| Formula | System | Functional | Remark | Mean static k value at fixed strain | out-of-plane static dielectric constant at fixed strain | Mean electronic dielectric constant | Static dielectric constant for E ∥ a (long axis), clamped cell | ε_22^S (static) | κ along the polar axis c (static, fixed strain) |
|---|---|---|---|---|---|---|---|---|---|
| polar orthorhombic (Pca21) Hf₀.₅Zr₀.₅O₂ with Si on 6.25% of the cation sites | (001) epitaxial film, -3% biaxial strain, alloy modeled by one Hf₁₅Zr₁₅Si₂O₆₄ SQS | DFT-PBEsol | not checked against measurements | 22.5 | 25.3 | 5.27 | 19.8 | 22.5 | 25.3 |